YPd₂Al (#194) (under +2.25% shear between [11-20] and [1-100]) was studied in vdW-DF-cx, where its N(E) within ~0.2 eV of E_F equals 0.548 states/eV per atom, its E_strain equals 1.118 meV atom⁻¹ and its shear stress τ equals 0.878 GPa.
YRuCu (#74) ((001) plane strained biaxially by +2%) was studied in PET-OMat-S (machine-learned potential), where its mean atomic volume equals 17.5 Å³/atom.
Within HSE06, K₂InGaH₄ (#38) is found to have a theoretical band gap of 1.76 eV.
Ag₂Zn₂AlGaSe₆ (#1) was studied in PBEsol (remark: doubtful: the gap is so narrow that the bands may be inverted), where its hole effective mass (harmonic mean over directions) equals 0.819 mₑ.
Within LMBJ, Lu₄InGaN₆ (#10) (remark: doubtful) is found to have a hole effective mass (harmonic mean over directions) of 0.539 mₑ.
Within r2SCAN, Ba2Rh2Zn (R-3m) is found to have a mean atomic volume of 33.2 Å³/atom.
Within PBEsol, NbTaRuC (#187) is found to have a K_0 of 268 GPa.
ordered Si₀.₄Ge₀.₆ (#166) was studied in r2SCAN, where its mass per unit volume equals 4.201 g cm⁻³, its average nearest-neighbour interatomic distance equals 2.395 Å, its lattice constant a equals 3.943 Å, its unit-cell edge length c equals 48.27 Å and its average distance from the Si site to its 4 nearest neighbors equals 2.392 Å.
Within r2SCAN, wurtz-stannite Cu₂CdSiS₄ is found to have a lowest q = 0 optical phonon frequency ν_opt (minus sign if imaginary) of 51.51 cm-1, a direction-averaged optical dielectric constant of 6.728 and a zero-frequency electronic refractive index (directional average) of 2.594.
Within PBEsol, ordered Si₀.₂₅Ge₀.₇₅O₂ (#10) (remark: without LO-TO splitting) is found to have a highest Γ-point phonon frequency of 861 cm-1.
Within HSE06, MoSnS₂Te₂ (#5) is found to have a mean atomic volume of 41.3 Å³/atom.
Within HSE06, hexagonal Pd₂Ge (#189) is found to have a mean atomic volume of 14.9 Å³/atom.